Crystal	System	Functional	Remark	Total detachment energy of 2 H to free atoms at unchanged charge state +2 [eV]
oxygen vacancy with 2 incorporated hydrogen atoms near the interface of amorphous Al<sub>2</sub>O<sub>3</sub> on amorphous InGaZnO<sub>4</sub>	a-Al<sub>2</sub>O<sub>3</sub> side of interface 2, d = 0.4 Å	r²SCAN	one site in one model; includes a wider rearrangement of the stack; an unsure charge correction; a lower structure may be missing; not checked against measurements	5.07